DFT results

With RPBE, we obtain for diffusion of the interstitial H along the Σ3 (112)[1-10] symmetric tilt grain boundary in CsCl-type RhAl (remark: not checked against measurements) a segregation energy from the same defect in bulk RhAl (negative if bound) of -0.93 eV.